Calculated properties

At the r²SCAN level, the (110) surface of Ba3SrCa2 (space group P4/mmm) (13.2 Å film) shows a surface energy of 0.4 J/m².
According to r²SCAN, the (11-20) Y4InSnC2 surface (space group P-6m2, No. 187) (3.6 Å thick layer) has a surface energy of 1.0 J/m².
According to PBEsol, the (10-10) surface of MgLaAg2 (space group P63/mmc) (4.2 Å film) has a surface energy of 1.2 J/m².
At the r²SCAN level, the (010) Sc3SiTe2 surface (space group C2/m, No. 12) (18.0 Å thick layer) shows a surface energy of 1.4 J/m².
According to PET-OMat-S (machine-learned potential), the (110) VNi surface (space group P4/nmm, No. 129) (10.4 Å thick layer) has a surface energy of 2.5 J/m².
At the r2SCAN+SOC level, the (110) surface of LiMoOsAl (space group F-43m) (6.4 Å film) shows a surface energy of 2.5 J/m².
At the HSE06 level, the (11-20) MgSc4C2S surface (space group P-6m2, No. 187) (6.7 Å thick layer) (remark: doubtful: it includes the strain energy of another functional's geometry) shows a surface energy of 1.5 J/m².
According to SevenNet-l3i5 (machine-learned potential), the (110) surface of TiNbMoZn (space group P4mm) (4.6 Å film) has a surface energy of 1.6 J/m².
According to r²SCAN, the (110) Nb2O3 surface (space group C2/c, No. 15) (8.8 Å thick layer) has a surface energy of 1.9 J/m².
At the PET-OMat-S (machine-learned potential) level, the (110) surface of La3NTeSe (space group P21/m) (3.8 Å film) shows a surface energy of 0.6 J/m².
At the PBEsol level, the (10-10) ZrRh3Ge2 surface (space group P63/mmc, No. 194) (3.7 Å thick layer) shows a surface energy of 2.0 J/m².
According to HSE06, the (100) AgZnPO4 surface (space group I-4, No. 82) (5.1 Å thick layer) has a surface energy of 0.5 J/m².
According to r²SCAN, the (101) Ca4SnP surface (space group P4/mmm, No. 123) (16.4 Å thick layer) has a surface energy of 0.5 J/m².
At the HSE06 level, the (110) surface of Nb2MoCo (space group Fm-3m) (4.4 Å film) (remark: doubtful: it includes the strain energy of another functional's geometry) shows a surface energy of 2.7 J/m².
At the HSEsol+SOC level, the (100) BaPtZn3 surface (space group I4mm, No. 107) (8.8 Å thick layer) (remark: doubtful: it includes the strain energy of another functional's geometry) shows a surface energy of 0.6 J/m².
According to LAK, the (100) surface of Al2MoO6 (space group P42/mnm) (9.0 Å film) (remark: doubtful: it includes the strain energy of another functional's geometry) has a surface energy of 1.2 J/m².
According to r2SCAN+rVV10, the (100) Cu2ZnAl2 surface (space group Pmmn, No. 59) (6.1 Å thick layer) has a surface energy of 1.6 J/m².
According to r2SCAN+SOC, the (100) Sc5AsTe5 surface (space group C2/m, No. 12) (18.1 Å thick layer) (remark: doubtful: it includes the strain energy of another functional's geometry) has a surface energy of 1.0 J/m².
At the HSE06 level, the (110) Ti2RuAu surface (space group P4/mmm, No. 123) (6.4 Å thick layer) (remark: doubtful: it includes the strain energy of another functional's geometry) shows a surface energy of 1.8 J/m².
At the optB88-vdW level, the (110) surface of Sr2Ca2Mg (space group I4/mmm) (8.8 Å film) (remark: doubtful: it includes the strain energy of another functional's geometry) shows a surface energy of 0.5 J/m².
At the HSE06 level, the (11-20) double perovskite La2FeCoO6 surface (space group R-3, No. 148) (10.9 Å thick layer) shows a surface energy of 1.1 J/m².
At the SevenNet-l3i5 (machine-learned potential) level, the (100) LaIrGeN surface (space group P4/nmm, No. 129) (8.1 Å thick layer) shows a surface energy of 1.0 J/m².
At the HSE03 level, the (11-20) surface of Ir3Pt (space group R-3m) (8.2 Å film) (remark: doubtful: it includes the strain energy of another functional's geometry) shows a surface energy of 2.9 J/m².
At the HISS level, the (11-20) surface of MgCd2ZnS4 (space group R3m) (8.0 Å film) (remark: doubtful: it includes the strain energy of another functional's geometry) shows a surface energy of 0.5 J/m².
According to PET-MAD-S 1.6 (machine-learned potential), the (0001) RuPt2Al4 surface (space group R-3m, No. 166) (13.7 Å thick layer) has a surface energy of 1.6 J/m².
According to r²SCAN, the (110) surface of Ir2Co (space group I4/mmm) (9.4 Å film) has a surface energy of 3.0 J/m².
According to r²SCAN, the (10-11) Pt2B surface (space group P63/mmc, No. 194) (9.8 Å thick layer) has a surface energy of 1.1 J/m².
According to PET-MAD-S 1.6 (machine-learned potential), the (010) surface of FrCuAs (space group C2/m) (8.3 Å film) has a surface energy of 0.7 J/m².
At the r2SCAN+SOC level, the (001) Pd3AgZn surface (space group C2/m, No. 12) (21.1 Å thick layer) (remark: doubtful: it includes the strain energy of another functional's geometry) shows a surface energy of 1.4 J/m².
At the PBEsol+SOC level, the (110) MgTaRh2 surface (space group P4/mmm, No. 123) (6.4 Å thick layer) shows a surface energy of 2.0 J/m².
According to PET-OMat-S (machine-learned potential), the (311) surface of AuIn2 (space group Fm-3m) (11.8 Å film) has a surface energy of 0.6 J/m².
According to PBEsol, the (010) Ti4TaRu surface (space group C2/m, No. 12) (6.7 Å thick layer) has a surface energy of 2.3 J/m².